Computed values

* Ta2TiWSi4 (Pmm2): OFR2 theoretical band gap 0.00 eV
* tetragonal Co2NiMgN (P4/mmm): r²SCAN density 6.573 g/cm³, mean distance to the nearest neighbour 2.049 Å, lattice constant a 3.781 Å, lattice constant c 3.797 Å, mean distance from the Mg site to its 12 nearest neighbours 2.677 Å
* monoclinic Sn2Te3 (C2/m): rVV10 density of states within about 0.4 eV of the Fermi level 0.529 states/eV per atom
* Lu2TeS (R-3m): r2SCAN+rVV10+SOC volume 22.8 Å³/atom